{"compound": "a-SiO2 slab with 4.1 surface OH per nm²", "system": "bis(ethylcyclopentadienyl)ruthenium adsorbed on a full inhibitor layer of hexamethyldisilazane (bound by SiMe3(NHSiMe3) + H* → SiC3H9* + SiC3H11N; 2.8 per nm²), cell footprint 1.45 nm², gas pressure set to 10 Pa", "method": "transition-state theory on r2SCAN+rVV10", "remark": "not checked against measurements; one patch of a glass that a learned potential made; the slab has a lower form; with estimated vibrations", "log10 of the equilibrium fractional coverage of the molecular (non-dissociated) precursor state at 250 °C, ignoring its reactions": -9.3}
{"compound": "bare Cu(111)", "system": "bis(ethylcyclopentadienyl)ruthenium adsorbed on a full inhibitor layer of acetic acid (bound by AcOH → C2H3O2* + ½ H2; 6.7 per nm²), less one molecule per cell,, 1.48 nm² cell, gas at 10 Pa", "method": "transition-state theory on optB88-vdW//r2SCAN+rVV10", "remark": "not checked against measurements; with estimated vibrations", "log10 of the equilibrium fractional coverage of the molecular (non-dissociated) precursor state at 250 °C, ignoring its reactions": -6.7}
{"compound": "bare W(110)", "system": "MoOCl4 adsorbed on a full inhibitor layer of aniline (bound by aniline → C6H6N* + ½ H2; 2.0 per nm²), less one molecule per cell,, 1.48 nm² cell, gas at 10 Pa", "method": "transition-state theory on optB88-vdW//r2SCAN+rVV10", "remark": "not checked against measurements; with estimated vibrations", "log10 of the equilibrium fractional coverage of the molecular (non-dissociated) precursor state at 400 °C, ignoring its reactions": 0.0}
{"compound": "bare Ru(0001)", "system": "tricarbonyl(2,3-dimethylbutadiene)ruthenium adsorbed on a full inhibitor layer of (dimethylamino)trimethylsilane (bound by SiMe3(NMe2) → SiC5H14N* + ½ H2; 1.9 per nm²), less one molecule per cell,, 1.57 nm² cell, gas at 10 Pa", "method": "transition-state theory on r2SCAN+rVV10", "remark": "not checked against measurements; with estimated vibrations", "log10 of the equilibrium fractional coverage of the molecular (non-dissociated) precursor state at 250 °C, ignoring its reactions": 0.0}
{"compound": "bare TiN(100)", "system": "MoO2Cl2 adsorbed on a full inhibitor layer of 3-hexyne (bound by hexyne → C6H9* + ½ H2; 2.8 per nm²), less one molecule per cell,, 1.78 nm² cell, gas at 10 Pa", "method": "transition-state theory on optB88-vdW//r2SCAN+rVV10", "remark": "not checked against measurements; its electronic state is in doubt; with estimated vibrations", "log10 of the equilibrium fractional coverage of the molecular (non-dissociated) precursor state at 400 °C, ignoring its reactions": 0.0}
{"compound": "amorphous Si3N4 (4.3 NH2 and 4.3 NH per nm²) with MoO2Br2 chemisorbed at a surface N-H site as N-MoO2Br* after loss of HBr", "system": "H2 adsorbed, cell footprint 1.16 nm², gas pressure set to 10 Pa", "method": "transition-state theory on ωB97M-V//r2SCAN+rVV10", "remark": "not checked against measurements; one patch of a glass that a learned potential made; the precursor's own reaction is doubtful; the slab has a lower form", "log10 of the equilibrium fractional coverage of the molecular (non-dissociated) precursor state at 250 °C, ignoring its reactions": -7.4}
{"compound": "a-Al2O3 slab with 7.2 surface OH per nm²", "system": "tetrakis(dimethylamido)zirconium adsorbed, cell footprint 1.11 nm², gas pressure set to 10 Pa", "method": "transition-state theory on r2SCAN+rVV10", "remark": "not checked against measurements; crowded by its periodic images; includes a surface proton's move; one patch of a glass that a learned potential made; the slab has a lower form", "log10 of the equilibrium fractional coverage of the molecular (non-dissociated) precursor state at 250 °C, ignoring its reactions": -0.3}
{"compound": "a-HfO2 slab with 6.7 surface OH per nm²", "system": "HfCl4 adsorbed on a full inhibitor layer of 2,2,6,6-tetramethyl-3,5-heptanedione (enol) (bound by Hthd + OH* → C11H19O2* + H2O; 1.7 per nm²), less one molecule per cell,, cell footprint 1.19 nm², gas pressure set to 10 Pa", "method": "transition-state theory on optB88-vdW//r2SCAN+rVV10", "remark": "not checked against measurements; one patch of a glass that a learned potential made; with estimated vibrations", "log10 of the equilibrium fractional coverage of the molecular (non-dissociated) precursor state at 250 °C, ignoring its reactions": 0.0}
{"compound": "clean (110) facet of Mo", "system": "MoCl5 adsorbed on a full inhibitor layer of p-toluidine (bound by toluidine → C7H8N* + ½ H2; 2.0 per nm²), less one molecule per cell,, cell footprint 1.54 nm², gas pressure set to 10 Pa", "method": "transition-state theory on optB88-vdW//r2SCAN+rVV10", "remark": "not checked against measurements; with estimated vibrations", "log10 of the equilibrium fractional coverage of the molecular (non-dissociated) precursor state at 400 °C, ignoring its reactions": 0.0}